Computed values

According to DFT-r2SCAN, RuCoAl2 (space group Cmmm) has a bulk modulus of 205 GPa.
According to DFT (LDA), Ga incorporated on the Al sublattice (GaAl) (12-fold site) in tetragonal CoAl<sub>4</sub> (space group I4/mmm) (1 in every 36 substituted) has a density of states within about 0.4 eV of the Fermi level of 0.445 states/eV per atom.
According to DFT (LDA), Au incorporated on the Sn sublattice (AuSn) in Ruddlesden-Popper Ba<sub>2</sub>SnO<sub>4</sub> (1 in every 5 substituted) has a net spin moment of the cell of 0.999 μB and a largest spin moment on one atom of 0.364 μB.
At the vdW-DF3-opt1 level, Sb incorporated on the Sn sublattice (SbSn) (site 1 of 6) in monoclinic ordered Sn<sub>0.6</sub>Ge<sub>0.4</sub> (space group C2) (1 in every 18 substituted) (remark: doubtful: it includes the strain energy of another functional's geometry) shows a substitution energy of 0.32 eV.
According to DFT-HSE06, a neutral Sr-site vacancy (VSr) in tetragonal SrRhGe<sub>2</sub>Si (space group I4mm) (45-atom host supercell) has a density of states within about 0.4 eV of the Fermi level of 0.335 states/eV per atom.
According to DFT-r2SCAN, Pd2NiTe6 (space group P-31m) has a density of states within about 0.4 eV of the Fermi level of 0.466 states/eV per atom.
According to DFT-PBEsol, orthorhombic Hf<sub>2</sub>N<sub>2</sub>Se (space group Immm) has a volume of 17.2 Å³ per atom.
At the DFT-r2SCAN level, Hg2Al7InSb8Te2 (space group Pm) shows a volume of 31.1 Å³ per atom.